Calculated properties

crystal & case & functional & remark & result \\
\hline
Cl incorporated on an interfacial Al lattice site in a commensurate RuAl(110)/Ti(0001) heterostructure & most stable site, one solute atom per 1.26 nm², matched at 10:18 surface cells, rotated by 5.3°, Ti strained by -2.2% and -4.2% & r2SCAN & an idealized interface, with no sites tried inside the Ti & shortest Cl-Ru distance from the solute 2.33 Å; shortest Cl-Ti distance from the solute 2.33 Å; shortest Cl-Al distance from the solute 3.12 Å; Hirshfeld magnetic moment of the Cl solute 0.00 μB; Voronoi volume of the Cl solute 14.4 Å³ \\
Cl substituting for Ru at the metastable form of the coincidence interface of RuAl(110) with O-terminated α-quartz SiO2(0001) & most stable site, one solute atom per 1.26 nm², matched at 10:6 surface cells, rotated by 0°, SiO2 strained by 1.1% and -1% & r2SCAN & an idealized interface, with no sites tried inside the SiO2; the partner has distorted; the clean interface may be only metastable; a lower, rearranged form isn't counted; the host has moments that may be an artifact; the interface was relaxed in a higher electronic state & shortest Cl-Ru distance from the solute 2.38 Å; shortest Cl-Al distance from the solute 2.83 Å; shortest Cl-O distance from the solute 2.90 Å; shortest Cl-Si distance from the solute 3.23 Å; Bader charge of the Cl solute -0.54 e; Voronoi volume of the Cl solute 19.8 Å³ \\
Cl at an Al site of the [1-10] Σ9 (221) symmetric tilt grain boundary in RuAl with the CsCl structure & most stable site, one solute atom per 0.80 nm² & r2SCAN & - & shortest Cl-Ru distance from the solute 2.42 Å; shortest Cl-Al distance from the solute 3.01 Å; Bader charge of the Cl solute -0.52 e; Voronoi volume of the Cl solute 15.8 Å³ \\